At the ωB97X-D3(BJ) level, the gas-phase ligand exchange Ta(CH3)3Cl2 + SiH3N(CH3)2 → Ta(N(CH3)2)(CH3)3Cl + SiH3Cl shows a change in entropy from reactants to products at 298 K and 1 bar of -10.2 J/(mol K) and a zero-point energy difference (products minus reactants) of 0.3 kJ mol⁻¹.
According to RPBE on rescaled r2SCAN geometries, a free-standing (0001) nanofilm (thickness 0.49 nm) of trigonal N1 Ta2 (P3̄m1, #164) (atomic layers: 3, termination: Ta on N (both surfaces), as-cut outer layer spacing: 1.26 Å) has an electronic density of states at the Fermi energy, N(E_F) of 0.500 states/(eV atom).
At the r2SCAN-D4//ωB97X-D3(BJ) level, the gas-phase insertion SiF4 + SiHCl → SiHClFSiF3 shows a ΔH of reaction at 298 K of -172.3 kJ mol⁻¹.
At the HISS level, N on O's site in monoclinic ZrO2 (P21/c) (on the O site with 4 Zr neighbours at a mean 2.21 Å, net spin 1 μB at charge 0 and 0 μB at charge -1, in a metastable form at charge 0) (remark: one charge is never the lowest (negative U); such barriers missed their lab check, and real ones can be far lower) shows a classical electron capture barrier at charge 0 from the configuration coordinate diagram of 1.34 eV and a Marcus electron-capture barrier, q = 0 of 1.45 eV.
According to r2SCAN+rVV10, the band of the wag of SiH2 bonded to Ge and Si (one mode per cell) at the reacting site after the step Si2H6(g) → Si2H5* + H* (at two bonded surface atoms (bare Si and bare Ge)) on otherwise hydrogen-terminated Si(110) surface (cell area 1.3 nm²) (remark: the product may have lower forms) has a ν̃_harm of 723 1/cm and an ω_harm (D in place of H) of 548 1/cm.
According to HSE06 on r2SCAN geometries, an O atom (bonded to 2 In, 1 Ga and 1 Zn; 3.49 Å from the defect) at an O vacancy (charge 0; the missing O was bonded to 4 In; nearest metals In at 2.0 Å, In at 2.1 Å, In at 2.2 Å, In at 2.6 Å and Ga at 3.5 Å) in amorphous 3:1:2 indium-gallium-zinc oxide (remark: such values missed their lab check; a learned potential made the glass; includes a lasting rearrangement of the glass) has a ¹⁷O C_Q of 2.53 MHz.
According to HSE06, a Mg–C defect pair (MgHf–CO) in orthorhombic Hf1 O2 (Pca2₁, #29) (charge +1, spin 1/2, on the O site with 3 Hf at a mean 2.10 Å, about C1 symmetry, nucleus: O with 4 Hf at 2.09 to 2.29 Å, 2.59 Å from the atom with the most spin) (remark: the electron may be partly the host's own) has an a_iso(¹⁷O) of -9.40 MHz, a ¹⁷O anisotropic HFCC A_aniso (A∥ = A_iso + 2A_aniso) of -3.34 MHz, a ¹⁷O quadrupole coupling constant of -1.27 MHz, an electric field gradient asymmetry parameter of 0.43, a spin density integrated over the atom's Voronoi cell of 0.025 electrons and a PAW-sphere s spin population of the atom of 0.001 electrons.
At the r2SCAN level, an H atom (of a hydroxyl; nearest O at 0.968 and 2.08 Å; its O has Zn at 2.11 Å (which has 5 O), In at 2.15 Å (5 O)) at interstitial H (charge -1; as a hydroxyl; nearest metals In at 2.7 Å, Zn at 2.7 Å, Ga at 2.8 Å, Zn at 2.8 Å and Zn at 3.3 Å) in amorphous 5:1:6 indium-gallium-zinc oxide (remark: such values missed their lab check, which had only other elements; a learned potential made the glass; it may ionize in a larger cell; metals trap two of the electrons, and in HSE06 such forms are almost never as stable as charge +1) shows a C_Q(²H) of 0.287 MHz and a quadrupolar asymmetry parameter η_Q of 0.02.
At the r2SCAN ΔSCF on r2SCAN+rVV10 geometries level, an O atom (in HO2; bonded to O, and to C of the surface) of reacted O2 (turned into HO2 (with H from the slab, on C)) on α-cristobalite SiO₂(101) surface with 4.9 OCH₃ groups per nm² (at a coverage of 0.61/nm²) (remark: not checked against measurements; other products may be lower) shows a ΔBE_initial(O 1s) vs. O bonded to 2 H in H₂O(g) of 1.37 eV.
According to RPBE, cubic Al1 Rh1 (Pm3̄m, #221) (under [111] uniaxial tensile stress) (remark: past the first instability in r2SCAN) has a true stress in tension at 17.5% strain of 18.4 GPa, a true stress in tension at 20% strain of 18.7 GPa, a true stress in tension at 22.5% strain of 18.8 GPa, a true stress in tension at 25% strain of 18.8 GPa, a true stress in tension at 27.5% strain of 18.7 GPa and a true stress in tension at 30% strain of 18.3 GPa.
At the PBEsol on rescaled r2SCAN geometries level, a free-standing (101) nanofilm (thickness 1.88 nm) of tetragonal Al3 Hf1 (I4/mmm, #139) (Al3Ti-type (D022), 21 atomic planes, Al termination on both sides, truncated 0.90 Å above the next Al layer, 300 K, transport direction [010]) (remark: not checked against measurements; partly reconstructed from the ideal cut) shows a ballistic Landauer conductance per unit width at μ − E_F = -0.2 eV of 11.0 G₀/nm, a ballistic Landauer conductance per unit width at μ − E_F = -0.1 eV of 10.5 G₀/nm, a ballistic Landauer conductance per unit width at μ − E_F = +0.1 eV of 9.08 G₀/nm and a ballistic Landauer conductance per unit width at μ − E_F = +0.2 eV of 8.67 G₀/nm.
According to r2SCAN + T-matrix and Boltzmann transport, a vacancy on Te's site in ZnTe (F-43m) (charge +2, no free-carrier scattering, 1e20 defects/cm³) (remark: this method missed its lab check on dopants that give free carriers; the defect's scattering is probably a little low; a lower structure may have been missed; this charge state may not be the stable one) has a lattice contribution to the thermal conductivity at 200 K of 8.27 W/m·K, a lattice contribution to the thermal conductivity at 400 K of 5.45 W/m·K and a lattice contribution to the thermal conductivity at 600 K of 4.11 W/m·K.
At the HSE06 ΔSCF level, a Ga atom (bonded to 3 O at 1.91 to 2.00 Å and 1 In at 2.96 Å; 1.6 Å from the defect's centre; 6.6 Å into the amorphous InGaZnO4 from the other interface) at an O vacancy (charge 0; 6.5 Å into the amorphous InGaZnO4 from the interface) in a stack of HfO₂ on InGaZnO₄ (both amorphous) (remark: atoms' shifts narrowly missed their lab check; one small model of the interface) shows a Ga 2p CLS vs. the same atom with the defect absent of -0.51 eV.
At the r2SCAN level, (Zn, Zr)-codoped w-Al₀.₇₅Sc₀.₂₅N with Zn on 8.33% and Zr on 8.33% of cation sites (zero external stress, single Al₂₈Sc₁₂Zr₄Zn₄N₄₈ SQS cell, concerted ferroelectric switching via layered hexagonal geometry) (remark: not checked against measurements) shows a ferroelectric switching barrier of 90.5 meV per formula unit, an energy difference between the reversed and initial states at fixed dopant positions of 5.2 meV per formula unit and a ferroelectric polarization P_s along c, half of the total reversal 2P_s of 108.7 μC cm⁻².
At the vdW-DF2 level, MgCp2 adsorbed on bare θ-TaN(0001), ending in Ta (coverage 1.12 per nm², intact) (remark: partly dissociated, with a bond stretched by over 18%; the surface is metastable, as it has a lower form; at best metastable, as a reacted form is lower in r2SCAN+rVV10) shows a shortest bond length between an C atom of the adsorbate and an Ta atom of the surface of 2.15 Å.
At the r2SCAN+rVV10 level, the reaction AlCl3(THF)2* + 3 H* (on O) → Al vacancy holding 3 H + AlCl3(THF)2(g) at a top Al atom (originally bonded to 3 O) on pristine α-Al₂O₃(0001) (1.37 nm² surface cell) (remark: not checked against measurements; a state may be metastable; crowded by its periodic images) shows an energy to desorb the etch product of 2.84 eV.